DFT results

- Au (Fm-3m), (111) surface, 12.0 Å film: DFT-PBE average nearest-neighbor distance 2.924 Å, film thickness t from the outermost nuclear positions 9.557 Å, minimum nearest-neighbour distance 2.914 Å
- Ba2Sr2BiSb (Imm2): SevenNet-0 (machine-learned potential) formation energy per atom -0.87 eV per atom
- Ga4In4Se3STe4, atomically thin sheet: PET-MAD-S 1.6 (machine-learned potential) formation energy per atom -0.55 eV per atom
- Nb4C2PS (P-6m2): DFT (r2SCAN) (remark: doubtful: it includes the strain energy of another functional's geometry) formation energy per atom -0.95 eV per atom
- monoclinic GeSi2N4 (P2_1/m, No. 11): DFT (LDA) minimum nearest-neighbour distance 1.725 Å
- rhombohedral ScSbSe2Te (R3m, No. 160), atomically thin sheet, thickness of 2 layers: PBE+D3(BJ) cleavage energy 0.47 J/m²
- orthorhombic MoTi (Cmme, No. 67), (010) slab, t_film = 4.5 Å: DFT (LDA) surface energy γ 2.60 J/m²
- bcc Fe (Im-3m, No. 229): DFT-PBEsol electronic density of states near the Fermi level (within about 0.2 eV) 0.946 states/eV per atom, ⟨vF⟩ 4.142 10⁵ m/s, degree of spin polarisation around EF 45.08 %, maximum local spin moment 2.111 μ_B; vs measured: ordered moment = 2.2 μB (for Fe, polarized neutron diffraction)